First-principles data

SrCa2SnTe4 (P2/m)
functional: r²SCAN+rVV10
modulus of rigidity: 24.8 GPa
Young modulus: 61.9 GPa
Poisson's coefficient ν: 0.25
ρ: 4.95 g/cm3
bulk modulus of elasticity: 41.2 GPa
elastic anisotropy (universal index): 1.3

LaRh6Sn3Si (P-6m2)
functional: DFT (r2SCAN)
modulus of rigidity: 70.4 GPa
Young modulus: 185 GPa
Poisson's coefficient ν: 0.32
ρ: 9.88 g/cm3
bulk modulus of elasticity: 167 GPa
elastic anisotropy (universal index): 0.31

Na2FeIrO6 (Cm)
functional: r²SCAN+U
modulus of rigidity: 63.9 GPa
Young modulus: 166 GPa
Poisson's coefficient ν: 0.30
ρ: 5.92 g/cm3
bulk modulus of elasticity: 135 GPa
elastic anisotropy (universal index): 0.42

MgTi2Ir2CuAl2 (P-4m2)
functional: DFT (r2SCAN)
modulus of rigidity: 72.5 GPa
Young modulus: 191 GPa
Poisson's coefficient ν: 0.32
ρ: 8.92 g/cm3
bulk modulus of elasticity: 175 GPa
elastic anisotropy (universal index): 1.9

Ti4V2Mo5 (P-1)
functional: DFT (r2SCAN)
modulus of rigidity: 55.1 GPa
Young modulus: 150 GPa
Poisson's coefficient ν: 0.36
ρ: 7.55 g/cm3
bulk modulus of elasticity: 174 GPa
elastic anisotropy (universal index): 0.38

Ti2Fe3Ge (P63/mmc)
functional: DFT (r2SCAN)
modulus of rigidity: 97.0 GPa
Young modulus: 239 GPa
Poisson's coefficient ν: 0.23
ρ: 6.93 g/cm3
bulk modulus of elasticity: 148 GPa
elastic anisotropy (universal index): 0.38

Sc8CuAg2 (C2/m)
functional: DFT (r2SCAN)
modulus of rigidity: 35.8 GPa
Young modulus: 92.1 GPa
Poisson's coefficient ν: 0.28
ρ: 4.45 g/cm3
bulk modulus of elasticity: 71.1 GPa
elastic anisotropy (universal index): 0.29

Sr8CuN2 (C2/m)
functional: r²SCAN+rVV10
modulus of rigidity: 3.8 GPa
Young modulus: 10.2 GPa
Poisson's coefficient ν: 0.35
ρ: 2.82 g/cm3
bulk modulus of elasticity: 11.4 GPa
elastic anisotropy (universal index): 4.6